Calculated properties

Crystal & Space group & Method & Shear modulus μ [GPa] & Modulus of elasticity in tension [GPa] & experiment \\
\hline
Bi4Sb3Te & Pm & r²SCAN+rVV10 & 15 & 39 & - \\
Ba2 Cu2 La2 O11 Ti2 & P4/mmm & r2SCAN meta-GGA & 82 & 208 & - \\
LiAu5 & P6/mmm & r2SCAN meta-GGA & 27 & 75 & - \\
10H-SiC & P3m1 & r²SCAN+rVV10 & 201 & 467 & SiC (phase not stated): shear modulus = 192 GPa; SiC (α, P63mc): Young's modulus = 440 GPa (particles) \\
Bi3Sb2Te2 & C2/m & r²SCAN+rVV10 & 13 & 34 & - \\
LaI & P63/mmc & r²SCAN+rVV10 & 34 & 82 & - \\
Al3 In1 N4 & Cm & r2SCAN meta-GGA & 103 & 261 & - \\
beta-CsBiS$_{2}$ & P2$_{1}$/c & r2SCAN meta-GGA & 9 & 23 & - \\
Pt8 Zn1 & I4/mmm & r2SCAN meta-GGA & 78 & 213 & - \\
In5 Mg4 & Cmmm & r²SCAN+rVV10 & 20 & 54 & - \\
SrCaCo(PO4)2 & P-1 & r²SCAN+U & 39 & 102 & - \\
Cr2 F12 Mg3 & P2$_{1}$/c & r2SCAN meta-GGA & 42 & 106 & - \\
Ni8IrAl8Si2 & R3m & r2SCAN meta-GGA & 79 & 206 & - \\
O48 Pd1 W12 Y11 & Pm & r²SCAN+U & 76 & 201 & - \\
CoNiGe & P63/mmc & r2SCAN meta-GGA & 57 & 154 & - \\
Ga11 K31 Te12 & P3 & r2SCAN meta-GGA & 6 & 15 & - \\
O10 Sm2 Th2 U1 & R$\bar{3}$m & r2SCAN meta-GGA & 84 & 218 & - \\
In1 Li1 Mg2 O4 & Cmmm & r²SCAN+rVV10 & 92 & 226 & - \\
C4 Hf3 U1 & Cmmm & DFT (PBEsol) & 158 & 389 & - \\
Ir1 Mn1 P1 & Pnma & r2SCAN meta-GGA & 57 & 153 & - \\
Ag1 Ba3 Pb3 & C2/m & r2SCAN meta-GGA & 17 & 41 & - \\
B8 Cd14 O25 & P1 & r2SCAN meta-GGA & 35 & 93 & - \\
LaTa2O6 & C2/m & r2SCAN meta-GGA & 65 & 169 & - \\
Gd1 O24 Sc15 & R$\bar{3}$ & r2SCAN meta-GGA & 84 & 217 & - \\
O15 Ti8 & Cmm2 & r2SCAN meta-GGA & 48 & 132 & - \\
Cl18 K1 Nb6 Y1 & R3 & r²SCAN+rVV10 & 19 & 46 & - \\
Mg1 Se1 & P6$_{3}$/mmc & r2SCAN meta-GGA & 19 & 50 & - \\
Te5 Ti1 & Cmcm & r²SCAN+D4 & 11 & 28 & - \\
F1 Mg1 Na1 S1 & Pnma & r2SCAN meta-GGA & 22 & 56 & - \\
In7 Pd22 V3 & Fmmm & r2SCAN meta-GGA & 51 & 139 & - \\
Hf2Os4AlSb & P4/mmm & r2SCAN meta-GGA & 132 & 335 & - \\
Bi1 Na2 Te4 Y1 & P2/m & r²SCAN+rVV10 & 20 & 51 & - \\